Compound  Symmetry  Method  Average high-frequency dielectric constant  Static refractive index n(0) averaged over directions
Li2SiS3  Cc, no. 9  r2SCAN+D3(BJ)-ATM  4.048  2.012